Simulation summary

| formula | system | functional | remark | ¹⁷O quadrupole coupling constant (C_Q) [MHz] |
|---|---|---|---|---|
| a-InGaZnO4 at a low density of 5.53 g/cm³ | O atom (bonded to 2 In and 1 Ga; 3.19 Å from the defect) at an O vacancy holding one H (charge +1; as H on metal; the missing O was bonded to 2 In, 1 Ga and 1 Zn; nearest metals Ga at 1.8 Å, In at 2.2 Å, In at 2.6 Å, Zn at 3.6 Å and Zn at 3.7 Å) | HSE06 on r2SCAN geometries | such values missed their lab check; a learned potential made the glass; includes a lasting rearrangement of the glass | 3.66 |